Calculated properties

formula, space group, system, method, N(E) within ~0.4 eV of EF [states/eV per atom]
theta-Al2Cu, I4/mcm, -, HISS, 0.276
Ni3AgAl4, P4/mmm, "neutral Al-on-Ag antisite, 32-atom cell", r²SCAN, 0.309